First-principles data

* P63/mcm Hf5Si3(0001) on P63mc CdSe(11-20): r²SCAN+rVV10 (remark: this method failed a lab check: work of separation) interfacial work of separation 2.17 J m-2
* P42/nmc Zn3P2(100) on F-43m AlP(110): r²SCAN+rVV10 interfacial work of separation 1.93 J m-2, minimum atom–atom distance between film and substrate 2.31 Å, interface dipole potential step ΔV -0.0103 eV
* rhombohedral LaAlO3 (10-14) on a monoclinic ZrSe3 (001) substrate: r²SCAN+rVV10 interfacial work of separation 0.398 J m-2, minimum atom–atom distance between film and substrate 3.16 Å, interface dipole potential step ΔV 0.210 eV
* cubic Cu2O (110) on a cubic PbS (110) substrate, coincidence cell 2: r²SCAN+rVV10 interfacial work of separation 0.941 J m-2, minimum atom–atom distance between film and substrate 2.10 Å, interface dipole potential step ΔV 0.144 eV